C16H6S6 (space group C2/c)
functional: rVV10
calculated energy band gap: 1.38 eV

sulfur dioxide (space group Cc)
functional: DFT-LDA
calculated energy band gap: 2.69 eV

Sr4Hf3O10 (space group I4/mmm), +0.5% biaxial strain in the (110) plane
functional: hybrid DFT (HSE06)
calculated energy band gap: 5.25 eV

Cd6HgTe7 (space group R3m)
functional: hybrid DFT (HSE06)
calculated energy band gap: 1.05 eV

Nb4MgC2As (space group P-6m2), at the lattice parameters of Nb4ZnC2As
functional: BEEF-vdW
calculated energy band gap: 0.00 eV

Ta2Nb2Ru5Co (space group Cm), Cm order with 80% unlike pairs
functional: DFT (PBEsol)
remark: doubtful: it relaxed to a cell whose proportions differ from the given one's by over 8%
calculated energy band gap: 0.00 eV

Y3Rh2ZnAu2 (space group Ama2), strained +3% in shear between [100] and [001]
functional: DFT (r2SCAN)
calculated energy band gap: 0.00 eV

ordered Sc0.5Ga0.5N (space group R-3m), at the lattice parameters of InGaN2
functional: evGW0@r2SCAN
calculated energy band gap: 2.68 eV

LuGa2Al2 (space group I4/mmm), +2% equibiaxial strain in (001)
functional: hybrid DFT (HSE06)
calculated energy band gap: 0.00 eV

Pd3In2Sn3 (space group R-3m), at 20 gigapascals
functional: DFT-LDA
calculated energy band gap: 0.00 eV

Ba2CoPO6 (space group Fm-3m)
functional: PBEsol+SOC
calculated energy band gap: 0.00 eV

Ta3Re4Si (space group Pmmm), on the lattice of V3Re4Si
functional: DFT (r2SCAN)
calculated energy band gap: 0.00 eV